r²SCAN run on Ti3C2As in R-3m, #166 finished: magnetization M = 0.00 Bohr magnetons per atom
r²SCAN run on Li2Mg2SiTeS4 in Imm2, #44 finished: magnetization M = 0.00 Bohr magnetons per atom
r²SCAN run on MoAlSi in Pnma finished: magnetization M = 0.00 Bohr magnetons per atom
r2SCANh run on Be9C3N2 in Pnnm, #58 finished: magnetization M = 0.00 Bohr magnetons per atom
r2SCAN+U run on K2CuV2O8 in P21, #4 (remark: the magnetic order is undecided) finished: magnetization M = 0.08 Bohr magnetons per atom
r²SCAN run on Ti8NiPt8Ge8 in F-43m finished: magnetization M = 0.00 Bohr magnetons per atom
r²SCAN run on Au2MoO4 in P42/mcm, #132 finished: magnetization M = 0.00 Bohr magnetons per atom
r²SCAN run on Ce2Hf5N9 in C2/m (remark: the magnetic order is undecided) finished: magnetization M = 0.00 Bohr magnetons per atom
r²SCAN run on MgHf4MoN6 in C2/m, #12 finished: magnetization M = 0.00 Bohr magnetons per atom
r2SCAN0 run on Mg8WO4(SO4)7 in Cmm2, #35 finished: magnetization M = 0.00 Bohr magnetons per atom
r²SCAN run on La2MgPtO6 in P21/c, #14 finished: magnetization M = 0.00 Bohr magnetons per atom
r²SCAN run on Nd4Si2O7Se3 in I41/amd, #141 (remark: 4f moments left out) finished: magnetization M = 0.00 Bohr magnetons per atom
r²SCAN run on Cs3Ta2As4O12Cl in C2/m finished: magnetization M = 0.00 Bohr magnetons per atom
r2SCAN+rVV10 run on BiSbO3 in Pnma, #62 finished: magnetization M = 0.00 Bohr magnetons per atom
r²SCAN run on Be2HfN2 in R-3m finished: magnetization M = 0.00 Bohr magnetons per atom
r²SCAN run on Mn3Nb8O16 in P-1, #2 finished: magnetization M = 0.00 Bohr magnetons per atom
r²SCAN run on FeRuIrGe in P4/nmm finished: magnetization M = 1.15 Bohr magnetons per atom
r²SCAN run on Hf5Mo3O19 in P-1, #2 finished: magnetization M = 0.00 Bohr magnetons per atom
r2SCAN+rVV10 run on Hg3Cd4Se4S3 in I-4m2, #119 finished: magnetization M = 0.00 Bohr magnetons per atom
r²SCAN run on MgZnTiO4 in P4122, #91 finished: magnetization M = 0.00 Bohr magnetons per atom
r²SCAN run on MgTi2B6 in C2/m, #12 finished: magnetization M = 0.00 Bohr magnetons per atom
PBEsol run on Sr4Ga6O13 in I-43m, #217 finished: magnetization M = 0.00 Bohr magnetons per atom
revTPSS run on Ta2W2Pt in P4/nmm, #129 finished: magnetization M = 0.00 Bohr magnetons per atom
r²SCAN run on Er3Ni7B2 in P63/mmc, #194 (remark: 4f moments left out) finished: magnetization M = 0.00 Bohr magnetons per atom; vs expt.: saturation moment per atom 1.56 μB (4.2 K, at 7 T)